Simulation summary

## Ca8AuBi5 (space group I-4)
r²SCAN shifted to the HSE06 gap + spin-orbit coupling results
ordinary index no at 589 nm (E ⊥ c): 3.80
nc(589 nm): 3.58

## Na4RuH6 (space group R-3c)
r²SCAN shifted to the HSE06 gap results
ordinary index no at 589 nm (E ⊥ c): 1.90
nc(589 nm): 1.91

## Cs2U3RuO12 (space group R-3m)
r²SCAN shifted to the HSE06 gap results
ordinary index no at 589 nm (E ⊥ c): 2.29
nc(589 nm): 2.44

## Ba2P2O7 (space group Pnma)
r²SCAN shifted to the HSE06 gap results
na(589 nm): 1.63
n (E ∥ b, λ = 589 nm): 1.64
nc(589 nm): 1.63

## EuVO4 (space group I41/amd)
r²SCAN shifted to the HSE06 gap results
ordinary index no at 589 nm (E ⊥ c): 1.94
nc(589 nm): 2.13

## Na3Tb2DyTe6 (space group C2/m)
r²SCAN+rVV10 shifted to the HSE06 gap results
n(589 nm, E ⊥ ab): 2.74
na(589 nm): 3.06
n (E ∥ b, λ = 589 nm): 3.06

## Na2CuMgF6 (space group P21/c)
r²SCAN shifted to the HSE06 gap results
n (E ∥ b, λ = 589 nm): 1.39
index of refraction at 18° to the a-axis for a wavelength of 589 nm: 1.39
index of refraction at 589 nm for light polarized 18° from the c-axis: 1.41

## Ag2PuCl6 (space group P21/c)
r²SCAN+rVV10 shifted to the HSE06 gap results
n (λ = 589 nm, E nearly ⊥ bc): 1.80
n (E ∥ b, λ = 589 nm): 2.01
index of refraction at 589 nm for light polarized 9° from the c-axis: 2.01

## SrMg2MoN4 (space group Pmn21)
r²SCAN shifted to the HSE06 gap results
na(589 nm): 2.39
n (E ∥ b, λ = 589 nm): 2.38
nc(589 nm): 2.39

## K4V2O3(SO4)4 (space group P-1)
r²SCAN shifted to the HSE06 gap results
n(589 nm) at 38° from the b axis: 1.69
index of refraction at 35° to the a-axis for a wavelength of 589 nm: 1.73
index of refraction at 589 nm for light polarized 54° from the c-axis: 1.74

## KNpO4 (space group P21/c)
r²SCAN shifted to the HSE06 gap + spin-orbit coupling results
index of refraction at 16° to the a-axis for a wavelength of 589 nm: 1.97
n (E ∥ b, λ = 589 nm): 2.06
index of refraction at 589 nm for light polarized 27° from the c-axis: 2.13

## BaSO4 (space group Cmcm)
r²SCAN shifted to the HSE06 gap results
na(589 nm): 1.59
n (E ∥ b, λ = 589 nm): 1.62
nc(589 nm): 1.59
measured: BaSO4 (barite): refractive index = 1.636 (single value listed for biaxial crystal); BaSO4 (rhombic, Pnma): refractive index = 1.64 (anisotropic)

## Tl3UCl7 (space group P1)
r²SCAN+U shifted to the HSE06 gap results
index of refraction at 589 nm for light polarized 37° from the c-axis: 1.91
index of refraction at 36° to the a-axis for a wavelength of 589 nm: 1.92
n(589 nm) at 41° from the b axis: 1.95

## TlThBr5 (space group Immm)
r²SCAN+rVV10 shifted to the HSE06 gap results
na(589 nm): 1.84
n (E ∥ b, λ = 589 nm): 1.84
nc(589 nm): 1.91

## C6H11N3 (space group C2/c)
r²SCAN+rVV10 shifted to the HSE06 gap results
refractive index at 589 nm nearly normal to the ab plane: 1.61
index of refraction at 4° to the a-axis for a wavelength of 589 nm: 1.68
n (E ∥ b, λ = 589 nm): 1.71

## K4NpO2(SO4)2Cl (space group P2/c)
r²SCAN shifted to the HSE06 gap results
n (E ∥ b, λ = 589 nm): 1.53
index of refraction at 589 nm for light polarized 40° from the c-axis: 1.54
index of refraction at 15° to the a-axis for a wavelength of 589 nm: 1.63

## ZnNiTcO4 (space group P1)
r²SCAN+U shifted to the HSE06 gap results
n (E ∥ b, λ = 589 nm): 2.30
refractive index at 589 nm nearly normal to the ab plane: 2.51
na(589 nm): 2.69

## Na6(PF6)F6 (space group P-1)
r²SCAN shifted to the HSE06 gap results
index of refraction at 589 nm for light polarized 25° from the c-axis: 1.32
n(589 nm) at 24° from the b axis: 1.33
index of refraction at 42° to the a-axis for a wavelength of 589 nm: 2.59

## BiH4Cl (space group P21/m)
r²SCAN+rVV10 shifted to the HSE06 gap results
na(589 nm): 2.08
n(589 nm, E ⊥ ab): 2.38
n (E ∥ b, λ = 589 nm): 3.07

## FrBi2Cl7 (space group Cmmm)
r²SCAN+rVV10 shifted to the HSE06 gap results
na(589 nm): 2.15
n (E ∥ b, λ = 589 nm): 2.21
nc(589 nm): 2.36

## KOsONCl5 (space group P21/m)
r²SCAN+rVV10 shifted to the HSE06 gap results
n (E ∥ b, λ = 589 nm): 3.04
n(589 nm, E ⊥ ab): 2.24
na(589 nm): 2.40

## Mn3TeO8 (space group C2/m)
r²SCAN+U+rVV10 shifted to the HSE06 gap results
index of refraction at 589 nm for light polarized 33° from the c-axis: 2.45
index of refraction at 30° to the a-axis for a wavelength of 589 nm: 2.46
n(589 nm) at 29° from the b axis: 2.83

## KLiPdF5 (space group C2/c)
r²SCAN shifted to the HSE06 gap results
n (E ∥ b, λ = 589 nm): 1.58
index of refraction at 28° to the a-axis for a wavelength of 589 nm: 1.58
index of refraction at 589 nm for light polarized 52° from the c-axis: 2.87

## C3H3NOS2 (space group P21/c)
r²SCAN+rVV10 shifted to the HSE06 gap results
index of refraction at 589 nm for light polarized 5° from the c-axis: 1.73
n (E ∥ b, λ = 589 nm): 1.93
n (λ = 589 nm, E nearly ⊥ bc): 2.30

## IO3 (space group P-1)
r²SCAN+rVV10 shifted to the HSE06 gap results
n (λ = 589 nm, E nearly ⊥ bc): 2.06
n(589 nm) at 38° from the b axis: 2.32
index of refraction at 589 nm for light polarized 46° from the c-axis: 2.45

## YAlS3 (space group R-3)
r²SCAN shifted to the HSE06 gap results
ordinary index no at 589 nm (E ⊥ c): 2.61
nc(589 nm): 2.62

## Bi2Sn3S6 (space group C2/m)
r²SCAN+rVV10 shifted to the HSE06 gap results
index of refraction at 589 nm for light polarized 8° from the c-axis: 3.84
n (λ = 589 nm, E nearly ⊥ bc): 4.62
n (E ∥ b, λ = 589 nm): 4.84

## ZrGeTeSe3 (space group Cmc21)
r²SCAN+rVV10 shifted to the HSE06 gap results
na(589 nm): 2.71
n (E ∥ b, λ = 589 nm): 3.33
nc(589 nm): 3.79

## Li5MoBr8 (space group Cmmm)
r²SCAN+U shifted to the HSE06 gap results
na(589 nm): 1.98
n (E ∥ b, λ = 589 nm): 1.98
nc(589 nm): 2.00

## Li3RaAs2 (space group C2/m)
r²SCAN shifted to the HSE06 gap results
n (E ∥ b, λ = 589 nm): 3.11
index of refraction at 9° to the a-axis for a wavelength of 589 nm: 3.16
refractive index at 589 nm nearly normal to the ab plane: 3.68

## KNa3Au2P2 (space group Pm)
r²SCAN shifted to the HSE06 gap results
n (E ∥ b, λ = 589 nm): 3.06
index of refraction at 589 nm for light polarized 34° from the c-axis: 2.73
index of refraction at 48° to the a-axis for a wavelength of 589 nm: 3.73

## AgZrF6 (space group P-1)
r²SCAN shifted to the HSE06 gap results
n(589 nm) at 52° from the b axis: 1.52
index of refraction at 19° to the a-axis for a wavelength of 589 nm: 1.66
index of refraction at 589 nm for light polarized 11° from the c-axis: 1.67